DFT results

β-Si3N4(0001) with 6.0 OH/nm² and 6.0 NH/nm², reaction Ru(PhEt)(Et-chd) → RuC8H12(H)* + C8H10* (addition of the surface's N-H to its Et-chd ligand and its Ru, with what it took from the surface in brackets, in which further bonds part too; Ru(PhEt)(Et-chd) = (1-ethyl-1,4-cyclohexadiene)(ethylbenzene)ruthenium), 1.50 nm² cell, gas at 10 Pa by transition-state theory on optB88-vdW//r2SCAN+rVV10 (remark: r2SCAN+rVV10 missed its lab check on sticking probabilities; a by-product's leaving isn't counted; a higher saddle may lie on the way; a lower path may exist; a spin crossing wasn't calculated; other bonds change too; the path runs on past a lower product; the product can fall back, so it assumes a further step that takes 1 s; the slab has a lower form; with estimated vibrations) → log10(r_net / s⁻¹) per site at 150 °C, competing reactions neglected -26.2, log10(r_net / s⁻¹) per site at 250 °C, competing reactions neglected -24.2, log10(r_net / s⁻¹) per site at 350 °C, competing reactions neglected -22.8, log10(r_net / s⁻¹) per site at 450 °C, competing reactions neglected -21.8
TiSi2 [Fddd], F trapped at a vacancy of Si by r²SCAN (remark: not checked against measurements) → log₁₀ c_v for 50% F trapping at 100 °C (c_v in vacancies per host atom) -41.2, log₁₀ c_v for 50% F trapping at 400 °C (c_v in vacancies per host atom) -23.0, log₁₀ c_v for 50% F trapping at 800 °C (c_v in vacancies per host atom) -14.6
initially adsorbate-free p(2×2) asymmetric-dimer Si(100) slab with Cl added at an areal density of 10.2 nm⁻², one impact of a neutral 25 eV Ar atom, incident along the normal, aimed at a point 0.1 Å from the middle of the widest gap between the top atoms, on a line that passes 0.29 Å from Cl 1.1 Å below the top and 0.60 Å from Si 3.0 Å below the top, slab at 0 K, at the moment of the greatest force on the projectile by r2SCAN molecular dynamics (remark: one trajectory, not a mean) → force on the bombarding species 34.5 eV/Å, distance between the projectile and the nearest Cl atom 1.60 Å, signed depth of the projectile from the uppermost host atom (positive downward) -0.25 Å, E_k(projectile) 7.04 eV
Ge(100)-2×1 with the dangling bond of every dimer atom saturated by one H, etch step (*Ge)2(*GeH)GeF + HF(g) → (*Ge)(*GeH)GeF2 + *GeH (HF breaking the Ge-Ge back bond), 1.28 nm² cell by rev-vdW-DF2//r2SCAN+rVV10 (remark: r2SCAN+rVV10 missed its lab check on barriers) → reaction barrier measured from the adsorbed initial state 1.63 eV, transition state energy E_TS referenced to the free reactants 1.12 eV, reverse activation energy 1.03 eV